DFT results

At the DFT (PBEsol) level, Si at the Cu/TiN coincidence phase boundary with (111) planes facing each other and N-terminated TiN (1 solute per 0.66 nm², 4:3 surface unit cell match, twist angle 30°, TiN strain -2.4% and -2.4%) (remark: not checked against measurements; an idealized interface, with no sites tried inside the TiN) shows a segregation energy at the most stable site, relative to a substitutional site in bulk Cu (negative = favorable segregation) of -0.36 eV. According to r2SCAN meta-GGA, cobalt at the [1-10] tilt Σ11 (113) symmetric coincidence-site-lattice grain boundary in FCC Cu (most open Cu substitutional site, solute coverage 1/0.85 nm⁻²) (remark: this method missed its lab check) has a dopant or impurity segregation energy, bulk Cu substitutional site as zero (negative if trapped) of 0.05 eV.